Computed values

| compound | case | method | remark | result |
|---|---|---|---|---|
| pyrrole adsorbed on TiN(111), with a full layer of NH in the places of the next N | coverage 1.08 per nm², intact | vdW-DF2 | not checked against measurements; an idealized termination | binding energy to the surface (negative if bound) -0.35 eV |
| SiH3(NiPr2) on a Si(100)-(2×1) slab whose dimer atoms each carry one Cl | 0.85 intact molecules per nm² | rev-vdW-DF2//r2SCAN+rVV10 | not checked against measurements | binding energy to the surface (negative if bound) -0.39 eV |
| tricarbonyl(2,3-dimethylbutadiene)ruthenium adsorbed on hydroxylated α-Al2O3(0001), with 15.3 bridging OH per nm² | coverage 0.73 per nm², intact | RPBE-D3//r2SCAN+rVV10 | not checked against measurements | binding energy to the surface (negative if bound) -0.77 eV |
| Si(CH3)3(N(C(CH3)(NCH(CH3)2))(CH(CH3)2)) adsorbed on Co(0001) | - | r2SCAN+rVV10//rev-vdW-DF2 | the same calculation in rev-vdW-DF2 missed its lab check | ΔE_ads (negative for stable adsorption) -1.17 eV; E_f (vs. CH4(g), NH3(g), SiH4(g), H2(g)) 7.06 eV |
| SiF4 adsorbed on the Ru(0001) surface | - | rev-vdW-DF2 | this method missed its lab check | ΔE_ads (negative for stable adsorption) -0.21 eV; formation energy E_f with respect to gaseous HF, SiH4 and H2 -5.36 eV |
| SiH4 adsorbed on bare monoclinic HfO2(-111) | coverage 0.76 per nm², intact | rev-vdW-DF2//r2SCAN+rVV10 | not checked against measurements; at best metastable, as a reacted form is lower in r2SCAN+rVV10 | binding energy to the surface (negative if bound) -0.51 eV |
| MeSO3H adsorbed on amorphous SiO2 with 4.1 Si-CH3 per nm² | 0.69 intact molecules per nm² | ωB97M-V//r2SCAN+rVV10 | not checked against measurements; one small patch, and a learned potential made the glass | binding energy to the surface (negative if bound) -0.82 eV |
| CH3CH2CH3–ScSi(010) adsorption system (scandium/silicon surface termination, Miller indices in the c < a < b setting) | - | optB88-vdW//rev-vdW-DF2 | the same calculation in rev-vdW-DF2 missed its lab check; the program warned about an electronic state | ΔE_ads (negative for stable adsorption) -0.57 eV; formation energy (reference species: CH4(g), H2(g)) 0.76 eV |